[DD-PBE0] an O vacancy holding one H in amorphous In-Ga oxide (In:Ga = 1:2), mean over sites (remark: a learned potential made the glass; not checked against measurements): Ea,min of a single metal-to-metal H hop, q = +1 = 1.43 eV, lowest single-hop barrier from metal-bound H to hydroxyl, charge state +1 = 1.34 eV
[HSE06-D3//r2SCAN+rVV10] SiH₄ on alpha-cristobalite SiO₂(101) bearing 4.9 surface Si-H bonds per nm², coverage 0.61 × 10¹⁴ cm⁻², molecular state (remark: not checked against measurements): adsorption energy, defined as E(adsorbate/surface) − E(surface) − E(free adsorbate) = -0.24 eV
[RPBE on r2SCAN+rVV10 geometries] 1H-WSe₂ monolayer, free-standing, with one top-side Se point vacancy and one Sn atom (remark: not checked against measurements; assumes that the spin changes freely): penetration barrier from above, relative to the landing site = 6.29 eV, permeation barrier through the sheet from the lower side, relative to the adsorption site where the atom lands = 4.53 eV
[PBE0-D3(BJ)//ωB97X-D3(BJ)] the gas-phase dissociative ionization e⁻ + MoCp(allyl) → Mo(allyl)⁺ + Cp + 2 e⁻ (remark: not checked against measurements; a ground state's spin is unsure): Eth (thermochemical, 0 K) = 10.12 eV
[TASK on r2SCAN+rVV10 geometries] 2H-MoS₂ (P63/mmc) with 12.5% of the Mo atoms replaced by Ta (2.3×10²¹ cm⁻³), bulk layered structure, periodically repeated neutral impurities, r2SCAN+rVV10 lattice of the pure host, spin-orbit coupling not included (remark: not checked against measurements): number of free holes per dopant atom = 1
[DFT-r2SCAN] interstitial H in amorphous InGaZnO4 (cooled at 270 K/ps), mean over O sites bonded to 1 Ga + 3 Zn (remark: a learned potential made the glass; not checked against measurements): relative energy with respect to the average oxygen site, charge +1 = -0.10 eV
[RPBE//rev-vdW-DF2] reaction chd* → cyclo[CH2CHCHCHCHCH]* + H* on Si-terminated Mo3Si(110), chd: 1,3-cyclohexadiene (remark: not checked against measurements): reaction energy at infinite separation of the adsorbed species = 0.36 eV
[r2SCAN with HSE06 band edges] zinc-blende ZnSe [F4̄3m, cubic], Li replacing Zn, under the most favourable growth conditions for the dopant, Δμ_Li = -2.15 eV and Δμ_Zn = -1.7 eV relative to the elemental phases (remark: not checked against measurements): ΔEf(q = +1) with the Fermi energy at the VBM = 1.47 eV, ΔEf(q = -1) with the Fermi energy at the VBM = 1.20 eV, defect formation energy with EF halfway between the VBM and CBM = -0.01 eV